Calculated properties

crystal; symmetry; system; theory; remark; result
In2MgSe2S2; C2, No. 5; -; DD-r2SCANH; -; theoretical minimum vertical band gap 2.742 eV
Mn-Co-Ni compound MnCo2Ni; P4/mmm, No. 123; -; MS1; -; magnetization M 2.0 Bohr magnetons per atom
LuY2Mg3N3O3; C2/m, No. 12; -; r2SCAN; -; bulk modulus K 162 GPa
ordered Zr0.75Ti0.25Se; Fdd2, No. 43; ε_biax = -2.4% in the (100) plane; PBEsol; -; "density of states within about 0.4 eV of the Fermi energy 0.464 states/eV per atom; elastic strain energy 15.47 meV/atom; mean in-plane stress (negative in compression) -5.617 GPa"
AlIn2P2As; Cm, No. 8; with the lattice vectors of In2GaP2As; PBEsol; -; directional harmonic mean hole mass ⟨1/mh*⟩⁻¹ 0.168 m₀
CuNiLaNaAs2; P-6m2, No. 187; ε_biax = +0.8% in the (0001) plane; LDA; -; density of states within about 0.4 eV of the Fermi energy 0.564 states/eV per atom
lanthanum copper bismuth sulfide LaCu2BiS4; P2/m, No. 10; -; MACE-MPA-0 (machine-learned potential); -; formation energy -0.7 eV/atom
ScTiPd6; P4/mmm; +2% biaxial strain in the (001) plane; r2SCAN; -; "elastic strain energy 6.416 meV/atom; mean in-plane stress (negative in compression) 3.773 GPa"
C4Br4S3; P-1, No. 2; -; r2SCAN+D3(BJ); -; "D_calc 3.063 g/cm³; mean distance to the closest neighbouring atom 1.718 Å; unit-cell edge length a 7.778 Å; unit cell dimension b 8.155 Å; c-axis length 8.920 Å; mean first-shell distance ⟨R⟩ for the Br site 2.050 Å"
CsBrF2; P63/mmc, No. 194; with the lattice vectors of CsIF2; HSE06; -; "theoretical minimum vertical band gap 4.809 eV; modulus of rigidity (Hill average) 2.09 GPa; modulus of elasticity (Hill average) 5.83 GPa; C11 12.65 GPa; C12 5.62 GPa; C13 7.74 GPa"
Sc-Mn-Co compound Sc2MnCo3; Cmmm, No. 65; -; PBEsol; -; atomic volume 13 Å³ per atom
BiAgOSe; P4/nmm, No. 129; -; HSE06; -; atomic volume 19 Å³ per atom
PdAgCuS4; Imma; at 6 GPa; r2SCAN; doubtful: the average over energy may be far from the value at the Fermi level itself, and can even change the other way; density of states within about 0.4 eV of the Fermi energy 0.413 states/eV per atom
Mn-Ir-Al compound MnIr2Al4; R-3m, No. 166; -; BEEF-vdW; -; formation energy -0.7 eV/atom
Sc-Li-Al-Sn compound ScLiAlSn; Pmmm, No. 47; -; PBEsol; -; "density of states within about 0.2 eV of the Fermi energy 0.308 states/eV per atom; mean carrier speed at the Fermi energy 6.457 10⁵ m/s; modulus of rigidity (Hill average) 53.14 GPa; modulus of elasticity (Hill average) 125.8 GPa; polycrystalline Poisson's ratio ν (Hill average) 0.184; longitudinal wave velocity of the polycrystalline aggregate 5.578 km/s"
strontium magnesium titanium oxide SrMg2Ti2O7; P1, No. 1; Cm-type order, 67% pairs of dissimilar atoms; r2SCAN; -; relative energy E_rel (reference: Imm2 ordering) 124.1 meV/atom